DFT results

An In atom (bonded to 5 O; to 6 O without the defect; 3.89 Å from the defect) at interstitial H (charge -1; as H on metal; nearest metals Ga at 1.6 Å, In at 2.0 Å, Ga at 2.9 Å, Ga at 3.1 Å and Ga at 3.1 Å) in InGaZnO₄ (amorphous, low density, 5.24 g/cm³) was studied in r2SCAN meta-GGA (remark: not checked against measurements; a learned potential made the glass; usually not the lowest form at this charge; without the cell's charged background, about 0.2 eV higher per unit of positive charge; with the core hole its sign may differ), where its initial-state In 1s binding-energy shift (relative to its element's mean in the defect-free film) equals -0.01 eV and its initial-state In 1s binding-energy shift (relative to the same atom without the defect) equals -0.05 eV.